We ran PBEsol on HSE06 geometries on a complex of Sn incorporated on the Hf sublattice and N incorporated on the O sublattice in monoclinic hafnium dioxide (space group P2₁/c) (charge +2, spin 1/2, on the O site with 3 Hf at a mean 2.08 Å, about C1 symmetry, nucleus: Hf with 7 O at 2.03 to 2.25 Å, 3.08 Å from the atom with the most spin) (remark: the isotropic part lacks core polarization) and found that its isotropic component of the ¹⁷⁷Hf hyperfine tensor is 28.2 MHz and its axial part (A∥ − A_iso)/2 of the ¹⁷⁷Hf hyperfine tensor is 3.16 MHz.

When a complex of the H interstitial and F incorporated on the O sublattice in HfSiO₄ (hafnium orthosilicate) (space group I4₁/amd) (charge +1, spin 1/2, about C1 symmetry, nucleus: Hf with 8 O at 2.11 to 2.27 Å, 4.11 Å from the atom with the most spin) is calculated with PBEsol on HSE06 geometries (remark: this charge is never the stable one; the isotropic part lacks core polarization), the isotropic component of the ¹⁷⁷Hf hyperfine tensor is 9.51 MHz and the axial part (A∥ − A_iso)/2 of the ¹⁷⁷Hf hyperfine tensor is 1.01 MHz.

We ran r2SCAN on HSE06 geometries on a complex of W incorporated on the Hf sublattice and Al incorporated on the Zr sublattice in ordered Hf₀.₅Zr₀.₅O₂ (space group Pc) (polar orthorhombic phase, Hf and Zr in alternate (001) planes, charge 0, spin 1/2, about C1 symmetry, nucleus: Hf with 7 O at 2.06 to 2.30 Å, 3.44 Å from the atom with the most spin) (remark: hardly checked against measurements for such a metal; the isotropic part lacks core polarization) and found that its isotropic component of the ¹⁷⁷Hf hyperfine tensor is 16.1 MHz and its axial part (A∥ − A_iso)/2 of the ¹⁷⁷Hf hyperfine tensor is 0.84 MHz.